DFT results

ytterbium silver germanide YbAgGe (P-62m, hexagonal)
functional: revPBE
net magnetic moment: 0.00 μB per atom